OH-terminated m-HfO2(001) (7.6 bridging OH nm⁻²), Al atom (in AlCl2; bonded to 2 Cl, and to 3 O of the surface) of reacted AlCl3 (split into AlCl2 (on Hf and O) and Cl (on Hf)), adsorbed at an areal density of 0.95/nm² | r2SCAN ΔSCF on r2SCAN+rVV10 geometries (remark: its lab check passed, but had no case like this; its calibration, in a metal, may not carry over; other products may be lower) | BE(Al 2p3/2) relative to E_vac of the surface prior to adsorption (single-line experimental calibration): 79.65 eV
Al2O3(0001) (α phase, clean surface), surface Al atom (bonded to 3 O, and to O of the adsorbate; 0.3 Å above the adsorbate-free surface's top heavy atom; one of 3 alike) beside intact adsorbed Ti(OMe)4, adsorbed at an areal density of 0.73/nm² | PBEsol ΔSCF on r2SCAN+rVV10 geometries (remark: its lab check passed, but had no case like this; its calibration, in a metal, may not carry over) | BE(Al 2p3/2) relative to E_vac of the surface prior to adsorption (single-line experimental calibration): 78.43 eV
AlN(0001), with three F for every four top Al atoms, surface Al atom (bonded to 3 N, and to C of the adsorbate; 1.7 Å below the adsorbate-free surface's top heavy atom) beside intact adsorbed AlMe2Cl, coverage 1.00 per nm² | r2SCAN ΔSCF on r2SCAN+rVV10 geometries (remark: its lab check passed, but had no case like this; the slab has an unscreened polarization field; the slab's own field lowers the top's lines by roughly 0.55 eV against the substrate's; its calibration, in a metal, may not carry over; at best metastable, as a reacted form is lower; a bond of the surface opens) | BE(Al 2p3/2) relative to E_vac of the surface prior to adsorption (single-line experimental calibration): 80.07 eV
bare Al(111), surface Al atom (bonded to 8 Al, and to C of the adsorbate; 0.1 Å above the adsorbate-free surface's top heavy atom; one of 2 alike) beside reacted W(CO)6 (split into C6O5W (on Al) and O (on Al)), coverage 0.91 per nm² | r2SCAN ΔSCF on r2SCAN+rVV10 geometries (remark: its lab check passed, but had no case like this; other products may be lower) | Al 2p3/2 binding energy (referenced to the Fermi level, calibrated to one measured line): 72.45 eV | Al 2p3/2 CLS relative to the substrate component: -0.20 eV | initial-state term of ΔE_B(Al 2p3/2) relative to the substrate line: -0.34 eV | final-state contribution to the Al 2p3/2 core-level shift relative to the substrate peak: 0.14 eV
clean NiAl(110), surface Al atom (bonded to 6 Ni and 4 Al, and to Cl and W of the adsorbate; 0.1 Å above the adsorbate-free surface's top heavy atom) beside intact adsorbed WCl6, adsorbed at an areal density of 1.08/nm² | PBEsol ΔSCF on r2SCAN+rVV10 geometries (remark: its lab check passed, but had no case like this; partly dissociated, with a bond stretched by over 18%; may be in another magnetic state; its calibration, in a metal, may not carry over; at best metastable, as a reacted form is lower) | Al 2p3/2 binding energy (referenced to the Fermi level, calibrated to one measured line): 72.82 eV